According to r2SCAN, an InMg₂Ca₈(010) slab (space group Imm2, #44) (8.8 Å slab) has a mean distance to the nearest neighbour of 3.310 Å, a distance between the film's outermost nuclei of 7.707 Å and a shortest distance between two atoms of 3.256 Å.
At the r2SCAN level, an Au₃Yb(100) slab (space group Pmmn, #59) (9.9 Å slab) (remark: doubtful) shows a mean distance to the nearest neighbour of 2.941 Å, a distance between the film's outermost nuclei of 7.527 Å and a shortest distance between two atoms of 2.858 Å.
At the r2SCAN level, a Zn₃Mo(111) slab (space group Pm3̄m, #221) (8.8 Å slab) shows a mean distance to the nearest neighbour of 2.617 Å, a distance between the film's outermost nuclei of 6.870 Å and a shortest distance between two atoms of 2.577 Å.
According to PBEsol, a slab cut parallel to the (110) plane of ZnPd₂Sc₃ (around 9 angstroms thick, outermost palladium swapped out for nickel) has a mean distance to the nearest neighbour of 2.654 Å, a height between the outermost atoms of 6.985 Å and a distance from a replaced site to the nearest atom of the rest of the film of 2.499 Å.
At the r2SCAN level, a Ga₄Ba₉(001) slab (space group I4/m, #87) (8.4 Å slab) shows a mean distance to the nearest neighbour of 3.360 Å, a distance between the film's outermost nuclei of 7.128 Å and a shortest distance between two atoms of 3.285 Å.
At the r²SCAN+rVV10 level, an isolated sheet of Bi₂Pb₂S₅ (space group P3̄m1, #164) (thickness of 2 layers) shows a mean distance to the nearest neighbour of 2.852 Å, a height between the outermost atoms of 29.77 Å and a mean spacing of the layers of 16.24 Å.
At the PBEsol level, a Mn₄NbP₂(100) slab (space group P4₂/mnm, #136) (13.4 Å slab) (remark: doubtful) shows a mean distance to the nearest neighbour of 2.299 Å, a distance between the film's outermost nuclei of 12.80 Å and a shortest distance between two atoms of 2.175 Å.
At the r2SCAN level, an AgPSe(100) slab (space group Pnma, #62) (18.4 Å slab) shows a mean distance to the nearest neighbour of 2.292 Å, a distance between the film's outermost nuclei of 16.58 Å and a shortest distance between two atoms of 2.228 Å.
At the r2SCAN level, the (100) surface of orthorhombic NiGe (space group Pnma) (10.6 Å film) shows a mean distance to the nearest neighbour of 2.342 Å, a distance between the film's outermost nuclei of 9.904 Å and a shortest distance between two atoms of 2.302 Å.
According to HSE06, a CdBaOPo(112̄0) slab (space group P6₃mc, #186) (6.7 Å slab) has a mean distance to the nearest neighbour of 2.362 Å, a distance between the film's outermost nuclei of 5.266 Å and a shortest distance between two atoms of 2.071 Å.
At the r2SCAN level, a TaWVC₃(112̄0) slab (space group P3m1, #156) (9.2 Å slab) shows a mean distance to the nearest neighbour of 2.054 Å, a distance between the film's outermost nuclei of 7.814 Å and a shortest distance between two atoms of 1.915 Å.
According to r2SCAN, an AlPdMg₂(0001) slab (space group P6₃/mmc, #194) (8.6 Å slab) has a mean distance to the nearest neighbour of 2.675 Å, a distance between the film's outermost nuclei of 7.009 Å and a shortest distance between two atoms of 2.533 Å.
According to PBEsol, a Ni₆PdPt₂(100) slab (space group P4₂/mnm, #136) (7.7 Å slab) has a mean distance to the nearest neighbour of 2.426 Å, a distance between the film's outermost nuclei of 6.363 Å and a shortest distance between two atoms of 2.320 Å.
At the r2SCAN level, a ScSi(001) slab (space group Pnma, #62) (7.9 Å slab) shows a mean distance to the nearest neighbour of 2.574 Å, a distance between the film's outermost nuclei of 6.759 Å and a shortest distance between two atoms of 2.377 Å.
According to r2SCAN, a RhTi₅Sb₂(101) slab (space group I4/mcm, #140) (11.5 Å slab) has a mean distance to the nearest neighbour of 2.600 Å, a distance between the film's outermost nuclei of 10.43 Å and a shortest distance between two atoms of 2.340 Å.
At the r2SCAN level, a ZnNbTi₂(100) slab (space group I4/mmm, #139) (7.9 Å slab) shows a mean distance to the nearest neighbour of 2.738 Å, a distance between the film's outermost nuclei of 5.892 Å and a shortest distance between two atoms of 2.696 Å.